Calculated properties

crystal & system & functional & remark & C_Q (e²qQ/h) of ¹⁷O [MHz] \\
\hline
a-InGaZnO$_{4}$ (cooling rate 3 K/ps) & O atom (bonded to 1 In, 2 Ga and 1 Zn at 1.84 to 2.43 Å), melt-quench model no. 4, without defects & r²SCAN with semicore states & such values missed their lab check; a learned potential made the glass & 3.56 \\